Within r²SCAN, Mn3Zr2Ge (space group P63/mmc) is found to have an EFG tensor eigenvalue V_zz for Zr of -5.04 ×10²¹ V/m², a zirconium electric field gradient (EFG) asymmetry parameter of 0.23, an absolute value of the nuclear quadrupole coupling constant of zirconium of 21.5 MHz, a highest Zr NQR frequency of 6.37 MHz, an EFG tensor eigenvalue V_zz for Mn of -2.84 ×10²¹ V/m² and a manganese electric field gradient (EFG) asymmetry parameter of 0.59.

Within r²SCAN, Ir3MgLa2Si4 (space group P-4m2) is found to have an EFG tensor eigenvalue V_zz for La of 6.44 ×10²¹ V/m², a lanthanum electric field gradient (EFG) asymmetry parameter of 0.80, an absolute value of the nuclear quadrupole coupling constant of lanthanum of 32.1 MHz, a highest La NQR frequency of 6.41 MHz, an EFG tensor eigenvalue V_zz for Mg of 0.48 ×10²¹ V/m² and a magnesium electric field gradient (EFG) asymmetry parameter of 0.00.

AgLa4Te3 (space group P2/c) was studied in r2SCAN+rVV10, where its EFG tensor eigenvalue V_zz for Ag equals 1.61 ×10²¹ V/m² and its silver electric field gradient (EFG) asymmetry parameter equals 0.02.

Within r2SCAN+U+rVV10, RbBiMnI6 (space group P312) is found to have an EFG tensor eigenvalue V_zz for I of -29.3 ×10²¹ V/m², an iodine electric field gradient (EFG) asymmetry parameter of 0.98, an absolute value of the nuclear quadrupole coupling constant of iodine of 487 MHz and a highest I NQR frequency of 129 MHz.

Os2NiKO8 (space group C2/m) was studied in r2SCAN+U, where its EFG tensor eigenvalue V_zz for K equals -3.87 ×10²¹ V/m², its potassium electric field gradient (EFG) asymmetry parameter equals 0.46, its absolute value of the nuclear quadrupole coupling constant of potassium equals 5.64 MHz, its highest K NQR frequency equals 2.92 MHz, its EFG tensor eigenvalue V_zz for Ni equals -7.87 ×10²¹ V/m² and its nickel electric field gradient (EFG) asymmetry parameter equals 0.05.

HgRb2FrF6 (space group P21/c) was studied in r²SCAN, where its EFG tensor eigenvalue V_zz for Fr equals -17.6 ×10²¹ V/m², its francium electric field gradient (EFG) asymmetry parameter equals 0.70, its EFG tensor eigenvalue V_zz for Rb equals 5.08 ×10²¹ V/m², its rubidium electric field gradient (EFG) asymmetry parameter equals 0.53, its absolute value of the nuclear quadrupole coupling constant of rubidium equals 16.4 MHz and its highest Rb NQR frequency equals 8.58 MHz.

CaSO4·2H2O (space group C2/c) was studied in r2SCAN+rVV10, where its EFG tensor eigenvalue V_zz for Ca equals 2.23 ×10²¹ V/m², its calcium electric field gradient (EFG) asymmetry parameter equals 0.23, its absolute value of the nuclear quadrupole coupling constant of calcium equals 2.20 MHz, its highest Ca NQR frequency equals 0.469 MHz, its EFG tensor eigenvalue V_zz for S equals 0.72 ×10²¹ V/m² and its sulfur electric field gradient (EFG) asymmetry parameter equals 0.44.

NpInCdBr6 (space group P-31c) was studied in r2SCAN+U, where its EFG tensor eigenvalue V_zz for Br equals -12.9 ×10²¹ V/m², its bromine electric field gradient (EFG) asymmetry parameter equals 0.72, its absolute value of the nuclear quadrupole coupling constant of bromine equals 96.2 MHz and its highest Br NQR frequency equals 52.1 MHz.

AgYSiS4 (space group P21/m) was studied in r²SCAN, where its EFG tensor eigenvalue V_zz for Ag equals 6.58 ×10²¹ V/m², its silver electric field gradient (EFG) asymmetry parameter equals 0.36, its EFG tensor eigenvalue V_zz for Y equals 7.46 ×10²¹ V/m², its yttrium electric field gradient (EFG) asymmetry parameter equals 0.40, its EFG tensor eigenvalue V_zz for Si equals 1.61 ×10²¹ V/m² and its silicon electric field gradient (EFG) asymmetry parameter equals 0.73.

Ag2NiO2 (space group C2/m) was studied in r²SCAN, where its EFG tensor eigenvalue V_zz for Ag equals 5.32 ×10²¹ V/m², its silver electric field gradient (EFG) asymmetry parameter equals 0.70, its EFG tensor eigenvalue V_zz for Ni equals 4.46 ×10²¹ V/m², its nickel electric field gradient (EFG) asymmetry parameter equals 0.30, its absolute value of the nuclear quadrupole coupling constant of nickel equals 17.5 MHz and its highest Ni NQR frequency equals 8.86 MHz.

Within r2SCAN+rVV10, UPbBa2S6 (space group C2/m) is found to have an EFG tensor eigenvalue V_zz for Ba of -6.39 ×10²¹ V/m², a barium electric field gradient (EFG) asymmetry parameter of 0.77, an absolute value of the nuclear quadrupole coupling constant of barium of 36.4 MHz, a highest Ba NQR frequency of 19.9 MHz, an EFG tensor eigenvalue V_zz for Pb of 3.41 ×10²¹ V/m² and a lead electric field gradient (EFG) asymmetry parameter of 0.78.

Within r²SCAN, CoFeSb4 (space group P2/m) is found to have an EFG tensor eigenvalue V_zz for Fe of -5.86 ×10²¹ V/m², an iron electric field gradient (EFG) asymmetry parameter of 0.71, an EFG tensor eigenvalue V_zz for Co of 8.80 ×10²¹ V/m², a cobalt electric field gradient (EFG) asymmetry parameter of 0.80, an absolute value of the nuclear quadrupole coupling constant of cobalt of 89.4 MHz and a highest Co NQR frequency of 17.9 MHz.

Within r2SCAN+U, Ca3LaTi4O12 (space group Pm) is found to have an EFG tensor eigenvalue V_zz for La of 7.83 ×10²¹ V/m², a lanthanum electric field gradient (EFG) asymmetry parameter of 0.85, an absolute value of the nuclear quadrupole coupling constant of lanthanum of 39.0 MHz and a highest La NQR frequency of 7.72 MHz.

Within r2SCAN+rVV10, Ag3TeSe2 (space group C2/m) is found to have an EFG tensor eigenvalue V_zz for Te of 57.6 ×10²¹ V/m² and a tellurium electric field gradient (EFG) asymmetry parameter of 0.03.

WLa2BaO7 (space group P21/c) was studied in r²SCAN, where its EFG tensor eigenvalue V_zz for Ba equals 9.59 ×10²¹ V/m², its barium electric field gradient (EFG) asymmetry parameter equals 0.76, its absolute value of the nuclear quadrupole coupling constant of barium equals 54.7 MHz, its highest Ba NQR frequency equals 29.9 MHz, its EFG tensor eigenvalue V_zz for W equals -6.75 ×10²¹ V/m² and its tungsten electric field gradient (EFG) asymmetry parameter equals 0.39.

Within r²SCAN, Au3Y2Si2 (space group C2/m) is found to have an EFG tensor eigenvalue V_zz for Y of -1.37 ×10²¹ V/m², an yttrium electric field gradient (EFG) asymmetry parameter of 0.63, an EFG tensor eigenvalue V_zz for Si of -3.59 ×10²¹ V/m² and a silicon electric field gradient (EFG) asymmetry parameter of 0.63.